* amorphous SiO2 surface carrying 4.1 × 10¹⁴ OH/cm², band of the scissor of CH2 bonded to C and N (2 modes per cell) at the reacting site after the step O-H* + SiMe3(NC4H8) → O-SiMe2(NC4H8)* + CH4, slab model with a cell area of 1.5 nm²: rev-vdW-DF2 (remark: such values missed their lab check in r2SCAN+rVV10; one small patch, and a learned potential made the glass; the product may have lower forms) harmonic freq. (intensity-weighted avg.) 1458 1/cm